{"compound": "CsPbTlBr₆ (112̄0) surface", "space_group": "P312", "system": "3.8 Å film", "method": "r2SCAN+rVV10", "calculated energy gap [eV]": 2.25}